crystal, space group, case, theory, result
Ba3SrNb2O9, P-3m1, -, HSE06@PBE, calculated band gap 4.9 eV
InSc2N3(100) surface, No. 12, 4.7 Å film, LDA, work function 4.6 eV
Cs2Rb2Se3S3(010) surface, No. 8, 15.9 Å film, PBE, surface energy 0.2 J/m2
NiPt2Fe, No. 47, -, optB88-vdW, density of states within about 0.2 eV of the Fermi level 1.052 states/eV per atom; mean Fermi velocity 3.167 10⁵ m/s; spin polarisation near the Fermi level -31.66 %; largest spin moment on one atom 2.978 μB
VAlC2, No. 156, "Ti substitutional on vanadium (Ti_{V}) (4-fold site), 1 in 8", PBEsol, lattice constant a 3.404 Å; lattice constant c 8.404 Å; mean distance from the doped site to its 4 nearest neighbours 2.097 Å; change in volume per atom 0.840 %
GaInCu2Se4, No. 82, "Cd substitutional on Ga (Cd_{Ga}), 1 in 4", PBEsol, substitution energy 0.5 eV
ZnMg5O6, -, "(100)-oriented film, about 13 Å thick, with Sn for the outermost Mg", HSE06@PBE, electron affinity 3.2 eV
GaIn2As3(11-20) surface, No. 156, 4.3 Å film, PBE, ionization potential 5.2 eV